r2SCAN+rVV10 predicts that Cu2Sb2Se5 (No. 12) has an elastic stiffness constant C46 of -1.6 GPa.
r²SCAN gives Fe3Ge2 (No. 187) an elastic stiffness constant C44 of 32.0 GPa.
r²SCAN gives V5Mo2Al2 (No. 2) an elastic stiffness constant C14 of 2.7 GPa and an elastic stiffness constant C16 of 2.4 GPa.
r²SCAN predicts that Ti2Mn3Co (No. 166) has an elastic stiffness constant C12 of 5.8 GPa and an elastic stiffness constant C13 of 0.3 GPa.